| Compound | Space group | Method | Result |
|---|---|---|---|
| Mg4PtAu | R-3m, No. 166 | r2SCAN | interband ε2 (0.5 eV) 31; interband ε2 (0.75 eV) 19; interband ε2 (1 eV) 20; interband ε2 (1.25 eV) 47; interband ε2 (1.5 eV) 28; interband ε2 (2 eV) 13 |
| SrPdAuGe2 | I-4m2, No. 119 | r2SCAN | interband ε2 (0.5 eV) 42; interband ε2 (0.75 eV) 20; interband ε2 (1 eV) 12; interband ε2 (1.25 eV) 12; interband ε2 (1.5 eV) 10; interband ε2 (2 eV) 9.5 |
| La7Rh3 | P63mc, No. 186 | r2SCAN | interband ε2 (3 eV) 12; interband ε2 (5 eV) 7.1 |
| ScFe6Si6 | P6/mmm | r2SCAN | interband ε2 (0.5 eV) 53; interband ε2 (0.75 eV) 41; interband ε2 (1 eV) 37; interband ε2 (1.25 eV) 28; interband ε2 (1.5 eV) 22; interband ε2 (2 eV) 20 |
| AgIrBr6 | C2/m | r2SCAN+rVV10 | interband ε2 (3 eV) 2.1; interband ε2 (5 eV) 3.2 |
| Y6Sn2TeSe3 | C2/m, No. 12 | r2SCAN+rVV10 | interband ε2 (0.5 eV) 13; interband ε2 (0.75 eV) 11; interband ε2 (1 eV) 9.2; interband ε2 (1.25 eV) 9.9; interband ε2 (1.5 eV) 9.2; interband ε2 (2 eV) 9.8 |
| ZrTe3 | P21/m, No. 11 | r2SCAN+rVV10 | interband ε2 (0.5 eV) 13; interband ε2 (0.75 eV) 17; interband ε2 (1 eV) 14; interband ε2 (1.25 eV) 17; interband ε2 (1.5 eV) 13; interband ε2 (2 eV) 8.0 |
| Sc3Ni2Zn | P4/mmm, No. 123 | r2SCAN | interband ε2 (0.5 eV) 61; interband ε2 (0.75 eV) 30; interband ε2 (1 eV) 18; interband ε2 (1.25 eV) 13; interband ε2 (1.5 eV) 9.1; interband ε2 (2 eV) 6.6 |
| LaIrPN | P4/nmm | r2SCAN | interband ε2 (3 eV) 6.5; interband ε2 (5 eV) 9.3 |
| Ti2PdPt2 | P4/mbm, No. 127 | r2SCAN | interband ε2 (0.5 eV) 101; interband ε2 (0.75 eV) 69; interband ε2 (1 eV) 46; interband ε2 (1.25 eV) 31; interband ε2 (1.5 eV) 22; interband ε2 (2 eV) 22 |
| MgPd2 | I4/mmm, No. 139 | r2SCAN | interband ε2 (0.5 eV) 11; interband ε2 (0.75 eV) 8.3; interband ε2 (1 eV) 15; interband ε2 (1.25 eV) 15; interband ε2 (1.5 eV) 14; interband ε2 (2 eV) 12 |
| Sc2Co3Pd | P63/mmc, No. 194 | r2SCAN | interband ε2 (0.5 eV) 68; interband ε2 (0.75 eV) 70; interband ε2 (1 eV) 43; interband ε2 (1.25 eV) 30; interband ε2 (1.5 eV) 28; interband ε2 (2 eV) 25 |